Calculated properties

## ZB gallium arsenide, magnesium–silicon complex (Mg_Ga–Si_Ga), charge 0, atom: As with 1 Si at 2.35 Å, 2 Ga at 2.46 Å and 1 Mg at 2.57 Å, 2.4 Å from the defect
PBEsol ΔSCF on r2SCAN geometries results
remark: such values missed their lab check; one k-point can split like atoms by about 0.3 eV
As 3d core-level shift relative to the perfect crystal: -0.03 eV

## Al2O3 on the cation-terminated In0.5Ga0.5As(001) surface, As atom (bonded to 1 Si at 2.41 Å, 1 Ga at 2.61 Å and 2 In at 2.67 to 2.73 Å; bonded to the added Si; 1.9 Å into the In0.5Ga0.5As from the interface) at a Ga dangling bond (backed by two As and one O) with Si in place of the Ga (charge +2; 0.9 Å into the In0.5Ga0.5As from the interface) in a stack
PBEsol ΔSCF on HSE06 geometries results
remark: atoms' shifts narrowly missed their lab check; one small model of the interface; the alloy is an ordered stand-in; includes a wider rearrangement of the stack; the defect has rebonded away from its first site
As 3d core-level shift (CLS) from the mean binding energy inside the In0.5Ga0.5As in the absence of the defect: 0.88 eV
initial-state contribution to the As 3d core-level shift relative to the mean line position inside defect-free In0.5Ga0.5As: 0.97 eV
contribution of final-state effects to the arsenic 3d XPS peak shift from the mean position inside the In0.5Ga0.5As without the defect: -0.09 eV